compound & case & method & remark & O 1s binding energy shift in the initial-state approximation, relative to the O mean in the pristine film [eV] & initial-state O 1s core-level shift (CLS) from the same atom's binding energy in the pristine structure [eV] \\
\hline
amorphous indium zinc oxide with an atomic In:Zn ratio of 1:1 & O atom (bonded to 1 In and 2 Zn; 3.00 Å from the defect) at interstitial H (charge -1; as H on metal; nearest metals Zn at 1.6 Å, In at 2.0 Å, Zn at 2.4 Å, Zn at 2.7 Å and Zn at 3.1 Å) & r2SCAN meta-GGA & not checked against measurements; a learned potential made the glass; usually not the lowest form at this charge; includes a lasting rearrangement of the glass; without the cell's charged background, about 0.2 eV higher per unit of positive charge; with the core hole its sign may differ & -0.45 & 0.02 \\